Computed values

The reaction Si-H* + HfCl4 → Si-Cl* + HfHCl3 on α-cristobalite SiO2(101) with 4.9 Si-H per nm² (1.63 nm² cell, gas at 10 Pa) was studied in transition-state theory on ωB97M-V//r2SCAN+rVV10 (remark: r2SCAN+rVV10 missed its lab check on sticking probabilities), where its Arrhenius activation energy referenced to the adsorbed state at 250 °C equals 1.01 eV, its log10[k(250 °C)/s⁻¹] for the adsorbed precursor state reacting equals 1.9, its log10 of the back-reaction rate constant in s⁻¹ at 250 °C equals 9.8 and its lg of the reactive collision probability at the surface at 250 °C equals -11.0.